DFT results

| Crystal | Space group | Method | Result |
|---|---|---|---|
| tavorite-type Li₂FeV(PO₄)₂F₂ | - | r2SCAN+U | electron density of states mass 19 m_e; effective density of conduction states at 300 K 2.1e+21 per cm³; distance to the next conduction band of its spin 0.00 eV; hole mass 21 m_e; hole density of states mass 14 m_e; effective density of valence states at 300 K 1.4e+21 per cm³ |
| Rb₂KPaF₈ | I4̄m2 | r2SCAN shifted to the HSE06 gap | refractive index at long wavelengths 1.48; electronic permittivity 2.18; refractive index at 589 nm 1.49; birefringence at long wavelengths 0.000; birefringence at 589 nm 0.000; Abbe number 65 |
| Sr2Co2O5 | P1 | r2SCAN+U shifted to the HSE06 gap | refractive index at long wavelengths 2.31; electronic permittivity 5.33; refractive index at 589 nm 2.88; birefringence at long wavelengths 0.211; birefringence at 589 nm 0.746; onset of direct absorption at 1 per μm 2.11 eV |
| Na2ZnSiO4 | Pc | r2SCAN+SOC | valence spin splitting 3 meV; conduction spin splitting 0.00 meV |